DFT results

We ran r2SCAN+rVV10 on carbon-doped HfO2, monoclinic P21/c polymorph, 6.25% cation-site doping (stress-free, one quasi-random Hf30C2O64 cell) (remark: not checked against measurements) and found that its minimum pseudocubic lattice parameter is 5.126 Å, its median of the three pseudocubic lattice parameters is 5.137 Å and its longest pseudocubic lattice constant is 5.291 Å.
We ran TASK on r2SCAN+rVV10 geometries on (001)-oriented polar orthorhombic Hf0.5Zr0.5O2 (space group Pca2_1) between short-circuited titanium-terminated TiN(111) electrodes (8 cation planes thick, ordered alloy, rock-salt TiN strained to fit the film, abrupt single-domain model, polarization counted from cubic fluorite, with 1/6 O removed for each outermost cation at its top interface, polarized away from the top interface) (remark: not checked against measurements; the film became distorted at an interface; the reference film became distorted at an interface) and found that its Δ(E_CBM − E_F) at the top interface relative to the stoichiometric termination is -0.05 eV.
We ran r2SCAN+rVV10 on an unsupported 8-cation-layer HfO2 (100) slab cleaved from the tetragonal P42/nmc phase (indexed on a 3.6 × 3.6 × 5.2 Å cell, with 4 H2O taken up on each face per 37 Å² cell) (remark: this method missed its lab check; it may have no barrier to the lower form; rough, as the bare film leaves this phase; only metastable) and found that its ΔE per adsorbed H2O with respect to the clean film (negative when adsorption is favored) is -1.238 eV.
When a surface O atom (bonded to Si, and to Si of the adsorbate; 0.4 Å below the adsorbate-free surface's top heavy atom) beside reacted SiH4 (split into SiH3 (on O) and H (on Si)) on dried a-SiO2 with strained, exposed Si atoms and 1.4 free OH groups per nm² (coverage 0.69 per nm²) is calculated with r2SCAN ΔSCF on r2SCAN+rVV10 geometries (remark: its lab check passed, but had no case like this; one small patch, and a learned potential made the glass; the surface is metastable, as it has a lower form; other products may be lower), the O 1s core ionization energy (relative to the vacuum level of the surface with no adsorbate, calibrated using one experimental peak) is 538.26 eV, the oxygen 1s core-electron binding energy shift (ΔCEBE) from the same level in the substrate is 0.09 eV, the initial-state contribution to the O 1s core-level shift relative to the substrate peak is 0.20 eV and the final-state contribution to the O 1s core-level shift relative to the substrate peak is -0.11 eV.
We ran hybrid DFT (HSE06) on substitutional As on the Si site in hafnon (HfSiO4) (remark: this charge state isn't settled) and found that its minimum As–O interatomic distance in charge state +1 is 1.66 Å, its magnitude of the As displacement from its lattice site for defect charge +1 is 0.00 Å, its minimum As–O interatomic distance in charge state -1 is 1.81 Å, its magnitude of the As displacement from its lattice site for defect charge -1 is 0.42 Å, its minimum As–O interatomic distance in charge state -3 is 1.87 Å and its magnitude of the As displacement from its lattice site for defect charge -3 is 0.89 Å.
We ran r2SCAN on HSE06 geometries on substitutional Al on the Hf site in ordered Hf0.5Zr0.5O2 (space group Pc) (polar orthorhombic phase, Hf and Zr in alternate (001) planes, charge 0, spin 1/2, about C1 symmetry, nucleus: Hf with 7 O at 2.04 to 2.27 Å, 3.73 Å from the atom with the most spin) (remark: a lower, rearranged state exists; the isotropic part lacks core polarization) and found that its ¹⁷⁷Hf isotropic hyperfine parameter a_iso is -5.54 MHz and its axial part (A∥ − A_iso)/2 of the ¹⁷⁷Hf hyperfine tensor is 0.12 MHz.
When the reaction Ru(dmpd)* + H* → Ru* + Hdmpd* on Ru(0001) (Hdmpd: 2,4-dimethyl-1,3-pentadiene, dmpd: 2,4-dimethylpentadienyl) is calculated with optB88-vdW//rev-vdW-DF2 (remark: the same calculation in rev-vdW-DF2 missed its lab check; the saddle is only one stage's, and another may be higher; DFT didn't follow the whole path), the transition-state energy relative to the separately adsorbed reactants is 1.17 eV.
When an O atom (neighbours Ga at 1.84 Å (which has 4 O), In at 2.10 Å (4 O), In at 2.14 Å (4 O); 3.48 Å from the defect) at an O vacancy (charge 0; the missing O was bonded to 3 In and 1 Zn; nearest metals In at 1.7 Å, Zn at 2.0 Å, In at 2.5 Å, In at 2.9 Å and In at 2.9 Å) in reduced-density amorphous InGaZnO4 (ρ = 5.53 g cm⁻³) is calculated with HSE06 ΔSCF on r2SCAN geometries (remark: not checked against measurements; a learned potential made the glass), the O 1s XPS binding energy shift vs. the mean over O atoms in the defect-free film is 0.39 eV.